DFT results

At the LAK on r2SCAN geometries level, an O atom (bonded to 3 Ga; 3.39 Å from the defect) at interstitial H (charge -1; as a hydroxyl; nearest metals Ga at 2.4 Å, Zn at 2.4 Å, Ga at 2.5 Å, Ga at 2.5 Å and In at 2.8 Å) in amorphous 1:4:1 indium-gallium-zinc oxide (remark: such values missed their lab check; a learned potential made the glass; metals trap two of the electrons, and in HSE06 such forms are almost never as stable as charge +1) shows a ¹⁷O NMR quadrupolar coupling parameter C_Q of 4.71 MHz.

According to PBEsol ΔSCF on r2SCAN+rVV10 geometries, a surface Hf atom (bonded to 4 O and 2 F, and to O of the adsorbate; 1.0 Å below the adsorbate-free surface's top heavy atom) beside reacted hexafluoroacetylacetone (enol) (split into C5HF6O2 (on Hf) and H (on O)) on fluorine-terminated m-HfO2(001) with a bridging F density of 7.6 nm⁻² (at a coverage of 0.95/nm²) (remark: its lab check passed, but had no case like this; one of several forms of this termination; the surface is metastable, as it has a lower form; other products may be lower; less sure for a transition metal in a compound) has a Hf 4f7/2 core-level shift with respect to the substrate line of 0.09 eV.